bare Ge(001) slab with the (2×1) reconstruction, band of the antisymmetric B-H stretch of BH2 bonded to two Ge (one mode per cell) at the reacting site after the step BH3(g) → BH2* + H* (at the two atoms of one dimer (bare Ge and bare Ge)), in-plane cell area of 2.6 nm²
functional: PBEsol
remark: not checked against measurements; other bonds also changed, which the equation doesn't show; the product may have lower forms
IR band intensity per simulation cell (electric field along the surface normal): 0.0 km/mol

borophosphosilicate glass with three B and two P to 14 Si (modelled as Si28B6P4O75), reaction P-O + HCl → P-Cl + H-O of one molecule with one P-O bond, at one 1.56 Å bond picked for a low transition state, with the attacked P bonded to 4 O, and the leaving O to 1 P and 1 Si at an angle of 134° to the bond
functional: r2SCAN+rVV10
remark: the glass is a bond-switching model; the highest of 2 saddles
theoretical Eg (Γ point, TS): 5.50 eV

Ag (metallic silver) in Fm3̄m, #225, Cl_i at the pure edge dislocation, b = (1/2)⟨110⟩,, dislocation with b = 1/2⟨110⟩ lying along ⟨112⟩ in the (111) slip plane, defect–image distance 9.9 Å along the line
functional: PBEsol
distance between Cl and its closest neighboring atom at the core: 2.50 Å
Löwdin charge on Cl at the dislocation core: -0.43 e
lowest-energy site to core center distance: 1.4 Å
ΔV/V (Voronoi) of its most favorable site in the clean core: 2.8 %

near-interface O dangling bond bonded to three Hf for a-HfO₂ on 1L-WS₂, 1.8 Å into the amorphous HfO2 from interface 1, total charge 0, reaction: O-H + H′2 → O-H′ + HH′
functional: r2SCAN+rVV10 + harmonic transition-state theory
remark: one path at one site in one model; an end point may not be fully relaxed; more than one step, with one saddle converged; only H's modes are counted; no tunnelling; not checked against measurements
forward H/D kinetic isotope effect at 125 °C: 3.0
forward H/D kinetic isotope effect at 400 °C: 2.5

aqueous-phase scission of the titanium–oxygen bond in Ti(OH)₃-OTi(OH)₃ (a molecular model for TiO₂) by H₂O₂ (whose oxygen–oxygen bond stays intact), 3 additional explicit waters, etchant concentration 1 mol/L, via initial coordination of the entering group to the metal
functional: PBE0-D3(BJ)/SMD//B3LYP-D4
remark: this method missed its lab check; includes the metal's uptake of water; the metal may hold too few waters; forms with a further bridge, which can be much lower, were left out
complexation free energy at 25 °C (reactant complex minus separated reactants): 15.9 kJ/mol
Gibbs free energy of the first transition state (Ti-O bond formation) relative to the separated reactants at 25 °C: 12.8 kJ/mol
G_rel of the 2nd TS (H transfer, 25 °C, reference: reactants at infinite separation): 14.8 kJ/mol
Gibbs free energy of the second intermediate (bond intact, new non-water ligand on the metal) relative to the separated reactants at 25 °C: -3.5 kJ/mol
Gibbs free energy change at 25 °C from the isolated reactants to the third transition state (transfer of hydrogen): -7.1 kJ/mol

gaseous Si(GeH3)F3, name: trifluoro(germyl)silane
functional: G0W0@ωB97X-D3(BJ)//ωB97X-D3(BJ)
remark: not checked against measurements
ionisation energy of occupied level 9, counted from the highest, degenerate levels grouped: 20.2 eV
ionisation energy of occupied level 10, counted from the highest, degenerate levels grouped: 37.7 eV
ionisation energy of occupied level 11, counted from the highest, degenerate levels grouped: 38.5 eV

pristine Cu(111), N atom (in C6H14N; bonded to 2 C, and to 2 Cu of the surface) of the adsorbed product of the step SiH3(NiPr2) → SiH3* + NiPr2*, surface coverage 1.14 nm⁻²
functional: PBEsol ΔSCF on r2SCAN+rVV10 geometries
remark: not checked against measurements; the product may have lower forms
vacuum-referenced N 1s BE shift (adsorbate-free substrate's work function added) from the gas-phase SiH₃(NiPr₂) value for N with bonds to 2 C and Si: -1.35 eV

heavily cadmium-doped BAs (F-43m, 1.1×10²¹ dopant atoms/cm³ on 3.12% of the boron sites), periodic dopants in the neutral charge state, lattice vectors of the r2SCAN-relaxed undoped host, spin-orbit effects omitted
functional: TASK on r2SCAN geometries
remark: the same calculation in HSE06 missed its lab check; the mass is rough, as the band is strongly mixed
hole optical mass: 0.350 m_0
unscreened Drude plasma energy: 2.12 eV

Si2N2O in Cmc21, N on O's site next to O on N's site, charge -1, spin 1/2, about C1 symmetry, nucleus: Si with 1 O at 1.61 Å and 2 N at 1.75 Å, with the most spin
functional: PBEsol on HSE06 geometries
remark: this charge is never the stable one
spin density integrated over the atom's Voronoi cell: 0.591 electrons

a single Mo adatom on monolayer 1T-ZrS2
functional: r2SCAN+rVV10
remark: this method missed its lab check on barriers; assumes that the spin changes freely along the path
lowest hopping diffusion barrier: 1.506 eV

aminated monoclinic HfO₂(001) with surface densities of 3.8 bridging NH₂/nm² and 3.8 bridging OH/nm², band of the rock of NH2 bonded to two Hf (2 modes per cell) at the reacting site before the step N-H* + MoO2Cl2 → N-MoO2Cl* + HCl, in-plane cell area of 1.1 nm²
functional: r2SCAN+rVV10
participation of the named motion in the band: 76 %

heavily carbon-doped BP (F-43m, 2.7×10²¹ dopant atoms/cm³ on 6.25% of the boron sites), periodic dopants in the neutral charge state, lattice vectors of the r2SCAN-relaxed undoped host, spin-orbit effects omitted
functional: HSE06 on r2SCAN geometries
remark: not checked against measurements
n/ND: 1
theoretical bandgap of the undoped material: 1.964 eV

reaction MoOCl4(g) + 4/3 Al(CH3)3(g) → Mo(s) + 4/3 AlCl3(g) + CO(g) + 3/2 H2(g) + 3 CH3(g)
functional: optB88-vdW//rev-vdW-DF2
remark: this method missed its lab check, putting depositions too far uphill
ΔEel for the reaction: 4.21 eV
reaction free energy at 200 °C with each gas at 1 bar: 0.87 eV
reaction free energy at 300 °C with each gas at 1 bar: 0.29 eV
reaction free energy at 400 °C with each gas at 1 bar: -0.29 eV

hydroxylated α-Al₂O₃(0001) (5.1 terminal OH/nm², 5.1 bridging OH/nm²), Cl atom (bonded to Hf; accepting an H bond from O; one of 2 alike) of intact adsorbed HfCl4, surface coverage 0.73 nm⁻²
functional: r2SCAN ΔSCF on r2SCAN+rVV10 geometries
remark: not checked against measurements; a bond of the surface opens
Cl 2p3/2 BE shift (reference: Cl attached to Hf in HfCl₄ vapor): -1.26 eV
initial-state contribution to the chlorine 2p3/2 chemical shift from chlorine bonded to hafnium in HfCl₄ vapour: -0.31 eV
screening contribution to the Cl 2p3/2 binding energy shift with respect to Cl bound to Hf in gaseous HfCl₄: -0.95 eV

regular Si-O bond near the SiO₂/Si(001) interface, 0.7 Å into the amorphous SiO2 from interface 1, total charge 0, reaction: among the atoms of Si-O + HCl, a step that breaks Cl-H and forms Si-Cl and O-H
functional: r2SCAN
remark: one path at one site in one model; a more direct path may be much lower; only H's modes are counted; not checked against measurements
ZPE correction to Ea,fwd with ordinary hydrogen (protium): 0.064 eV
forward-barrier shift from zero-point motion with deuterium: 0.045 eV
ΔE_ZPE,rev (H): -0.022 eV
zero-point energy correction to the reverse barrier for deuterium: -0.016 eV
ΔE_ZPE (reaction, H): 0.086 eV
ZPE(final state) − ZPE(initial state), D isotope: 0.061 eV

SiH₂OC(CH₃)(CHC(CH₃)(O)) on the (100) surface of rhodium
functional: r2SCAN+rVV10//rev-vdW-DF2
remark: the same calculation in rev-vdW-DF2 missed its lab check; some starts fell apart, so it may be short-lived
E_form using CH₄, H₂O, SiH₄ and H₂ gases as references: 2.10 eV

bilayer of MoSiGeN4 (N-Ge-N-Mo-N-Si-N from the bottom) on WSi2N4 sliding from AbBcBbA BcCaCcB to AbBcBbA CaAbAaC stacking, stacking notation starts at the bottom, capitals mark anions, common in-plane lattice imposed on the layers
functional: rev-vdW-DF2
remark: not checked against measurements; this method probably binds layers somewhat too strongly
interlayer binding energy (in AbBcBbA BcCaCcB stacking): 22.44 meV/Å²
sliding barrier (out of AbBcBbA BcCaCcB stacking): 14.28 meV per unit cell
sliding barrier per area (out of AbBcBbA BcCaCcB stacking): 1.920 meV/Å²
sliding barrier (out of AbBcBbA CaAbAaC stacking): 9.47 meV per unit cell

Ti-substituted Pca2₁ HfO₂, 12.5% of cation sites, epitaxially strained to the (001) plane of the polar phase at +2% biaxial strain, in its own lowest-energy orientation, single Hf₂₈Ti₄O₆₄ SQS
functional: PBEsol
remark: not checked against measurements
total energy difference with respect to the Pca2_1 ferroelectric film: -12.4 meV per formula unit

(OH + H)/Si(100)-(2×1) (one pair per dimer, all OH on one side of the row), N atom (in a molecule with no bond to the surface; bonded to H and 2 C; accepting an H bond from O, donating an H bond to O) of intact adsorbed HNMe2, surface coverage 0.85 nm⁻²
functional: r2SCAN ΔSCF on r2SCAN+rVV10 geometries
remark: the surface is metastable, as it has a lower form
N 1s BE (vs. E_vac of the adsorbate-free surface, one-point calibration to experiment): 404.22 eV

cubic SrTiO₃ (Pm-3m) doped with Y on 12.5% of the Sr sites (2.1×10²¹ cm⁻³), periodic dopants in the neutral charge state, lattice vectors of the r2SCAN-relaxed undoped host, spin-orbit effects omitted
functional: HSE06 on r2SCAN geometries
remark: this method missed its lab check; forms that distort the whole host were lower
theoretical bandgap shift of the undoped host with the same number of added electrons and a uniform compensating background: 0.125 eV
m*e,opt of the undoped host at matched carrier density with jellium compensation: 0.715 m_0
Drude plasma frequency of the pristine host with the same electron concentration and a uniform compensating background: 2.01 eV

ZnO (zinc monoxide), nearest-neighbor Mg_Zn–Sn_Zn pair, charge +1, spin 1/2, about Cs symmetry, nucleus: O with 4 Zn at 1.96 to 1.99 Å, 3.79 Å from the atom with the most spin
functional: PBEsol on HSE06 geometries
remark: probably depends on the cell's size
¹⁷O A_iso: -17.0 MHz
¹⁷O anisotropic HFCC A_aniso (A∥ = A_iso + 2A_aniso): -0.59 MHz
electric quadrupole interaction constant eQV_zz/h of O-17: -0.35 MHz
spin density integrated over the atom's Voronoi cell: 0.008 electrons

added hydrogen atom in amorphous W₃₆Si₁₄N₅₀, averaged over supercells, no ZPE correction
functional: r2SCAN
remark: not checked against measurements; a site's energy may be too low, if the glass itself settled; for H in metallic glasses such barriers are mostly above the measured ones; a learned potential made the glass
diffusion barrier: 1.76 eV

GaN (gallium mononitride), nearest-neighbor Li_Ga–Mg_Ga pair, spin state with total moment 2 μB for defect charge +1 and 1 μB for defect charge 0
functional: HISS + one-dimensional multiphonon theory with HSE06 coupling
remark: the same atoms are lower as another defect; other routes probably dominate; such values missed their lab check badly, and real capture can be far faster
electron capture cross section by direct multiphonon emission at 300 K for the defect in charge state +1: 1.3e-24 cm²
σp (direct multiphonon, 300 K, q = 0): 1.5e-16 cm²

zinc-blende ZnS(110), with one H2S for each top Zn, a third of them split into SH and H, band of the symmetric Si-C stretch of CH3 bonded to Si (one mode per cell) at the reacting site after the step S-H* + SiMe3(NMe2) → S-SiMe3* + HNMe2, 1.2 nm² cell
functional: PBEsol
remark: the product may have lower forms
band position (harmonic approximation): 618 cm^-1

wurtzite AlN in P63mc, Y on Al's site next to a vacancy of N, charge +2, spin 1/2, about Cs symmetry
functional: HSE06
total spin-up minus spin-down population of the Al atoms: 0.55 electrons
total spin-up minus spin-down population of the N atoms: 0.25 electrons
total spin-up minus spin-down population of the Y atoms: 0.21 electrons

O₃ adsorbed on Ru(101̄5) precovered with 1.2 chd per nm², 1.69 nm² cell, chd: 1,3-cyclohexadiene
functional: rev-vdW-DF2
remark: this method missed its lab check on clean surfaces; includes a transfer of charge that depends on the cell, and is probably overstated; an adsorbed state may be short-lived; only a state on top of the layer, and a chemisorbed one may have been missed; it may split as it lands
ΔE_ads (negative for stable adsorption): -0.61 eV

the reaction HI* + O* → OH* + I* on Mo/Si-terminated tetragonal MoSi2(110)
functional: harmonic transition-state theory on RPBE//rev-vdW-DF2
log₁₀(k1/s⁻¹), forward step, per site with θ = 1 for each adsorbed reactant, T = 200 °C: 11.8
log₁₀(k1/s⁻¹), forward step, per site with θ = 1 for each adsorbed reactant, T = 300 °C: 11.8
log₁₀(k1/s⁻¹), forward step, per site with θ = 1 for each adsorbed reactant, T = 400 °C: 11.9
log10(k_rev/s⁻¹) at 300 °C, per site at unit coverages: 6.0

hydroxylated anatase TiO2(001), with 4.7 terminal OH per nm², surface O atom (bonded to Ti, and to Si of the adsorbate; accepting an H bond from O; 0.1 Å above the adsorbate-free surface's top heavy atom) beside the adsorbed product of the step O-H* + SiH2Cl2 → O-SiH2Cl* + HCl, coverage 0.78 per nm²
functional: r2SCAN+rVV10
remark: the real surface's full reconstruction is left out; the product may have lower forms
O–Ti bond length: 1.86 Å
interatomic distance of the O-Si bond (substrate to adsorbate): 1.64 Å
H···A contact length of the accepted hydrogen bond (D = O): 1.64 Å

bixbyite diindium trioxide, Y_In, C2 site of the In sublattice, net charge +2, 1x10^20 defects per cm^3, ignoring scattering by free electrons and holes
functional: r2SCAN + T-matrix and Boltzmann transport
remark: this method missed its lab check on dopants that give free carriers; the defect's scattering is probably a little low
LTC at 300 K with a 20 nm boundary MFP: 3.35 W m-1 K-1
LTC at 300 K with a 100 nm boundary MFP: 5.34 W m-1 K-1
LTC at 300 K with a 1000 nm boundary MFP: 8.79 W m-1 K-1

P in place of Si at the coincidence-lattice heterointerface of C54 TiSi₂(001) and a graphene bilayer, 1 solute per 0.59 nm², 1:4 surface-cell match, 0.1° rotation, graphene strained -2.8% and -3.4%, a < b < c setting
functional: rev-vdW-DF2
remark: not checked against measurements; an idealized interface, with no sites tried inside the graphene
solute binding energy at the most stable site relative to a substitutional site in bulk TiSi₂, negative if bound: -0.56 eV

(101) face of α-cristobalite (SiO₂) bearing 4.9 single silanols (≡Si–OH) per square nanometre, reaction O-H* + AlMe2Cl → O-AlMe2* + HCl (first ligand exchange), in-plane supercell area of 1.63 nm²
functional: transition-state theory on r2SCAN+rVV10
remark: this method missed its lab check on barriers
log10 of the barrier-crossing rate in s⁻¹ per vacant site from the gas phase at 400 °C and 1 Torr: 4.6
log10 of the rate constant (s⁻¹) for reaction from the adsorbed state at 100 °C: 3.7
log10 of the rate constant (s⁻¹) for reaction from the adsorbed state at 200 °C: 5.6
log10 of the rate constant (s⁻¹) for reaction from the adsorbed state at 300 °C: 6.8
log10 of the rate constant (s⁻¹) for reaction from the adsorbed state at 400 °C: 7.6

gas-phase dissociation Co(vtms)(CO)(NO)⁺ (rearranged) → Co(vtms)(NO) + CO⁺, vtms: vinyltrimethylsilane
functional: ωB97M-V//ωB97X-D3(BJ)
remark: not checked against measurements; spin-contaminated
E_diss at 0 K: 8.58 eV